Formula	Space group	Case	Theory	Remark	Result
Mg<sub>2</sub>In<sub>9</sub>Ga	P4/mmm	Sn<sub>Mg</sub>, 1 in every 4 substituted	MACE-MPA-0 (machine-learned potential)	-	energy of substitution 0.25 eV
Pd<sub>2</sub>Ag<sub>2</sub>Al	I4/mmm	(110) surface, 8.2 Å thin film	DFT-r2SCAN	doubtful	electronic DOS in a window of about ±0.2 eV centered on the Fermi energy 0.254 states/eV per atom
CoCu<sub>2</sub>	Fm-3m	-	EAM (force field)	without LO-TO splitting	maximum zone-center phonon frequency (no LO-TO splitting) 253 cm-1
Ta<sub>5</sub>VSn<sub>2</sub>	P-4m2	-	DFT-HSE06	-	electronic DOS in a window of about ±0.4 eV centered on the Fermi energy 0.824 states/eV per atom